First-principles data

GaAl4P4As [R3m, rhombohedral] was studied in PET-OMat-S (machine-learned potential), where its formation energy equals -0.55 eV/atom.
TiAsTe [C2/m] was studied in BEEF-vdW, where its density of states within about 0.4 eV of the Fermi level equals 0.303 states/eV per atom.
NaLi2SeCl [I4mm, tetragonal] was studied in DFT (PBEsol), where its lowest optical phonon at the zone centre (negative if imaginary) equals 100.3 cm⁻¹, its mean electronic relative permittivity equals 3.257, its long-wavelength refractive index (mean over directions) equals 1.805 and its birefringence (extraordinary less ordinary index) equals -0.135.
the Hf-Zr-Zn compound HfZr3Zn2 [P4mm, tetragonal] (at the lattice parameters of HfZr3Au2) was studied in DFT (PBEsol), where its resistivity at 300 K equals 62.9 μΩ cm.